BN (F-43m), Cd on the B site, 1 in 27; DFT (r2SCAN); a 3.674 Å; mean dopant-site bond length (CN = 4) 1.940 Å; relative change in mean atomic volume 5.171 %
orthorhombic CaTiO3 (Pnma), In on the Ca site, 1 in 8; DFT-PBEsol; computed largest spacing between adjacent energy levels near the Fermi level 2.622 eV; computed energy gap between occupied and unoccupied states 0.000 eV; vs experimental value: CaTiO3 (Pnma): band gap 3.4 eV (n-type)
KNa2YCl6 (R3), Se on the Cl site (site 1 of 2), 1 in 18; DFT (r2SCAN); total magnetization of the cell 1 Bohr magnetons; maximum atom-resolved spin moment 0.707 Bohr magnetons
Nb2VAu2 (I4/mmm), Mo substituting for V, 1 in 5; DFT (r2SCAN); ΔE_sub -0.24 eV
GaAl2As2Sb (P1), neutral Al vacancy (site 3 of 4), 48-atom cell, from the pure elements; DFT (LDA) (remark: doubtful: it includes the strain energy of another functional's geometry); energy of formation 3.31 eV
Ba2SeH2 (P-3m1), (10-11) surface, 13.9 Å film; hybrid DFT (HSE06); surface energy per unit area 0.66 J/m^2
scheelite-type ScVO4 (I41/a), Bi substituting for Sc, 1 in 8; hybrid DFT (HSE06); ΔE_sub 6.65 eV
ZrMnGe2 (P4/nmm); hybrid DFT (HSE06); computed bandgap 0.00 eV
Ag3AsS4 (Pmn21); hybrid DFT (HSE06); computed largest spacing between adjacent energy levels near the Fermi level 1.651 eV; computed energy gap between occupied and unoccupied states 1.651 eV
RbC3O3 (C2/m); LAK; optical absorption threshold at 10 per micron 1.270 eV; spectral reflectance at 589 nm 47.78 %; refractive index at 589 nm 0.875; extinction coefficient κ (λ = 589 nm) 1.786; refractive index at 193 nm 1.284; extinction coefficient κ (λ = 193 nm) 0.033
LaTlI (P-3m1); SevenNet-0+D3(BJ) (machine-learned potential) (remark: without LO-TO splitting); highest Γ-point phonon frequency 115 cm⁻¹
Ga5Al2As5Sb2 (P1), Hg on the Ga site (site 1 of 5), 1 in 10; DFT-PBEsol (remark: doubtful); ΔE_sub 1.13 eV
KCr3O8 (P-1), neutral Cr vacancy (6-fold site), 36-atom cell; DFT (r2SCAN); computed energy gap between occupied and unoccupied states 0.152 eV
Pt6Zn2Pb3Sb (Pm); SevenNet-l3i5 (machine-learned potential) (remark: doubtful: it relaxed to a cell whose proportions differ from the given one's by over 8%); modulus of rigidity (Hill average) 24.84 GPa; VRH Young's modulus 68.68 GPa; frequency of the highest optical mode at Γ in the computed cell 213.7 cm⁻¹; energy relative to the composition-weighted average of Pt3ZnSb2 and Pt3ZnPb2 in their Cmcm forms 2.186 meV per atom; polycrystalline Poisson's ratio ν (Hill average) 0.382; speed of sound (longitudinal, polycrystalline) 3.078 km/s
Ba2CrF6 (Cmce); DFT-PBEsol (remark: doubtful: two programs disagree under PBEsol); maximum atom-resolved spin moment 2.941 Bohr magnetons
Fe2IrRh6 (C2/m); DFT (r2SCAN); magnetic moment per atom 0.76 μB/atom
MgRuCoSi (F-43m), (110) surface, 12.3 Å film; HISS; computed bandgap 0.00 eV
Fe (P6/mmm); DFT (LDA); magnetic moment per atom 0.35 μB/atom; vs experimental value: Fe (Im-3m): saturation moment per atom 2.22 μB (from saturation magnetisation)
YPt3As (I4mm), Ag on the Pt site (8-fold site), 1 in 15; hybrid DFT (HSE06); ΔE_sub 1.42 eV
ZnGaAlO4 (Imma); B3PW91; computed bandgap 5.29 eV
Nb2CuSi2 (Immm), (100) surface, 3.7 Å film; DFT (r2SCAN); surface energy per unit area 2.42 J/m^2
Ni2AgIn (P-3m1); DFT (LDA) (remark: doubtful: it includes the strain energy of another functional's geometry); formation energy from the elements 0.08 eV atom⁻¹
hexagonal CdS, Mo on the Cd site, 1 in 18; BEEF-vdW (remark: doubtful); total magnetization of the cell 0.252 Bohr magnetons; maximum atom-resolved spin moment 0.200 Bohr magnetons
Ca6TaO8 (I4/mmm), F on the O site (6-fold site), 1 in 16; DFT-PBEsol; density of states N(E) averaged over approximately EF ± 0.4 eV 0.322 states/eV per atom
ordered SrMgSi0.5Ge0.5 (P4mm), neutral interstitial N atom, 24-atom cell; HISS; density of states N(E) averaged over approximately EF ± 0.4 eV 0.206 states/eV per atom
Sc4HfN4 (I4/m); DFT-PBEsol; formation energy from the elements -1.87 eV atom⁻¹
ordered LaNiGe0.5Si0.5 (P4mm), neutral antisite Ni on the Ge sublattice, 24-atom cell, from the pure elements; DFT (LDA) (remark: doubtful: it includes the strain energy of another functional's geometry); energy of formation 1.95 eV
Sr2AgGa3Ge4 (P-4m2), neutral Ga vacancy (5-fold site), 30-atom cell; DFT (r2SCAN); density of states N(E) averaged over approximately EF ± 0.4 eV 0.331 states/eV per atom
TiRuAgAl (I-4m2); DFT-PBEsol; density of states N(E) averaged over approximately EF ± 0.4 eV 0.760 states/eV per atom
AuAgSb (F-43m), (110) surface, 9.1 Å film; r²SCAN+SOC; surface energy per unit area 0.55 J/m^2
Sc2C (P-3m1), Nb on the Sc site, 1 in 18; vdW-DF-cx (remark: doubtful: it includes the strain energy of another functional's geometry); ΔE_sub 0.22 eV
V2O5 (Fdd2), neutral H interstitial, 28-atom cell, O-rich; hybrid DFT (HSE06) (remark: doubtful: it relaxed to a cell whose proportions differ from the given one's by over 8%); energy of formation -0.55 eV